Cl_O in CaBi₂O₄ (C2/c, #15) (site 8f at 0.1 0.06 0.28) was studied in r2SCAN with HSE06 band edges, where its transition level above valence band (+1/-1) equals 3.03 eV and its transition level below conduction band (+1/-1) equals 0.64 eV.